{"formula": "gaseous Ni(EtCp)2", "case": "name: bis(ethylcyclopentadienyl)nickel", "xc": "G0W0@ωB97X-D3(BJ)//ωB97X-D3(BJ)", "remark": "not checked against measurements", "electron binding energy of occupied level 19, numbered downward from the highest with degenerate levels taken together [eV]": 13.5, "electron binding energy of occupied level 20, numbered downward from the highest with degenerate levels taken together [eV]": 13.5, "electron binding energy of occupied level 21, numbered downward from the highest with degenerate levels taken together [eV]": 13.7, "electron binding energy of occupied level 22, numbered downward from the highest with degenerate levels taken together [eV]": 13.8, "electron binding energy of occupied level 23, numbered downward from the highest with degenerate levels taken together [eV]": 14.3, "electron binding energy of occupied level 24, numbered downward from the highest with degenerate levels taken together [eV]": 14.3}
{"formula": "gaseous IrCp(CO)(py)", "case": "name: carbonyl(cyclopentadienyl)(pyridine)iridium", "xc": "G0W0@ωB97X-D3(BJ)//ωB97X-D3(BJ)", "remark": "not checked against measurements", "electron binding energy of occupied level 19, numbered downward from the highest with degenerate levels taken together [eV]": 17.3, "electron binding energy of occupied level 20, numbered downward from the highest with degenerate levels taken together [eV]": 17.6, "electron binding energy of occupied level 21, numbered downward from the highest with degenerate levels taken together [eV]": 17.7, "electron binding energy of occupied level 22, numbered downward from the highest with degenerate levels taken together [eV]": 18.4, "electron binding energy of occupied level 23, numbered downward from the highest with degenerate levels taken together [eV]": 21.1, "electron binding energy of occupied level 24, numbered downward from the highest with degenerate levels taken together [eV]": 22.3}